1. strontium lanthanum gallate (SrLaGaO4) (space group I4mm, #107), (100)-oriented surface, 5.8 Å slab: DFT-PBEsol electron affinity χ 2.06 eV